ordered Hg0.6Zn0.4Se (Cm, no. 8) by r2SCAN -> calculated gap between the highest occupied and lowest unoccupied levels 0.124 eV
Ca2AuGe2 (C2/m), Ti substituting for Ca (11-fold site), 1 in 12 by r²SCAN+SOC -> DOS near EF (about ±0.4 eV) 0.296 states/eV per atom
gahnite (zinc aluminate), Ir substituting for Zn, 1 of 8 replaced by HSE06 -> calculated widest DOS gap near the Fermi level EF 3.575 eV, calculated gap between the highest occupied and lowest unoccupied levels 3.575 eV, total spin magnetic moment of the cell 3 Bohr magnetons, largest local magnetic moment (spin contribution) 1.806 Bohr magnetons
Ruddlesden-Popper Ba2SnO4 (I4/mmm), Bi substituting for Sn, 1 in 5 by r²SCAN+D3(BJ)-ATM -> total spin magnetic moment of the cell 1 Bohr magnetons, largest local magnetic moment (spin contribution) 0.216 Bohr magnetons